First-principles data

Q: What does PBEsol on HSE06 geometries give for a defect pair of a substitutional silicon impurity at the lanthanum site and the oxygen self-interstitial in hexagonal lanthanum oxide (charge 0, spin 1/2, about C1 symmetry, nucleus: La with 7 O at 2.35 to 2.74 Å, 2.64 Å from the atom with the most spin, mean of 2 alike) (remark: this charge is never the stable one; the isotropic part lacks core polarization)?
A: The ¹³⁹La Fermi contact hyperfine coupling is -9.99 MHz and the anisotropic ¹³⁹La hyperfine coupling constant b (A∥ = a + 2b) is -1.11 MHz.